a free-standing α-PbO2-type (Pbcn) TiO2(001) slab with 5 cation layers (indices in the a, b, c = 4.5, 5.5, 4.9 Å setting, adsorbate-free) was studied in r2SCAN on r2SCAN+rVV10 geometries (remark: not checked against measurements; these methods wrongly put other TiO2 phases below rutile), where its E − E_bulk(rutile, P42/mnm) equals 398.2 meV per cation and its relative energy of the corresponding bulk phase (bulk rutile, P42/mnm, taken as zero) equals -19.5 meV per cation.